DFT results

compound, system, functional, remark, EA [eV]
germanium selenide (GeSe), sheet, HSE06, -, 3.22
Hg2ClBr3, sheet, PBE, -, 4.35
ScSbSeTe2, sheet, PBE, doubtful, 4.98
W2S3Se, "sheet, +1% uniaxial strain along a shortest lattice vector", r2SCAN, doubtful, 3.73
Pt3TeS2Se3, "sheet, -1% biaxial strain in its plane", rSCAN, -, 4.35
Sn4SSe7, sheet, PBE, doubtful, 5.31
gallium selenide (GaSe), "sheet, on the lattice of GaS", PBE, -, 3.61
ScAsSe2Te, "sheet, on the lattice of ScSbSe2Te", HSEsol, doubtful, 4.67
ScInSb2S6, sheet, HSEsol, doubtful, 4.57
Mo3S4Te2, sheet, PBE, doubtful, 3.33
SnPtTe4, sheet, r2SCAN, -, 4.83
lead selenide (PbSe), sheet, PBEsol, -, 3.27
HfSnS4, sheet, HSEsol, -, 6.10
ZrSSe, sheet, HSE06@PBE, -, 4.64
W2MoS5Se, "sheet, +1% uniaxial strain along a shortest lattice vector", PBEsol, doubtful, 4.12
germanium monosulfide (GeS), "sheet, on the lattice of GeSe", PBE, -, 3.53
Cu2WS4, "sheet, +2% biaxial strain in its plane", HSE06, -, 4.19
Sn3S2Se4, "sheet, -0.8% biaxial strain in its plane", PBEsol, doubtful, 5.10
BiInSe3, "sheet, +3% biaxial strain in its plane", HSE06, doubtful, 4.77
BiSbSe3, sheet, PBE, -, 5.02
WMoSe4, "sheet, +1.5% uniaxial strain in its plane, at right angles to a shortest lattice vector, other dimensions held", PBEsol, -, 3.78
CrSnTe3, sheet, MS2, -, 4.66
In3GaSe3S, "sheet, -2.4% biaxial strain in its plane", HSE06@PBE, doubtful, 3.81
CrMoO6, sheet, PBE, doubtful, 6.92
boron nitride (BN), "sheet, +2.4% uniaxial strain along a shortest lattice vector, other dimensions held", LDA, -, 1.61
ZrPtS4, "sheet, -2% uniaxial strain in its plane, at right angles to a shortest lattice vector", LDA, -, 5.40
tin(II) iodide (SnI2), sheet, PBEsol, -, 3.87
zirconium disulfide (ZrS2), "sheet, +2% biaxial strain in its plane", PBE, -, 5.18
tungsten ditelluride (WTe2), sheet, LDA, -, 3.70
indium(I) iodide (InI), sheet, r2SCAN, -, 2.53
CdNi2Br6, "sheet, +2% uniaxial strain in its plane, at right angles to a shortest lattice vector", LDA, -, 5.41
Tl2Se, sheet, PBEsol, -, 3.28